Simulation summary

| formula | system | method | remark | segregation energy from a substitutional site in bulk HfO2 (negative if bound) (most stable site) [eV] |
|---|---|---|---|---|
| La in place of Hf at the (011) twin boundary in m-HfO2 | q = -1, areal solute density of 1 per 1.13 nm² | PBEsol | not checked against measurements; no finite-size charge correction; the two grains differ in potential | -1.39 |